DFT results

According to PET-MAD-S 1.6 (machine-learned potential), Cs2RbK3At6 (Cm) has a formation energy of -1.6 eV/atom.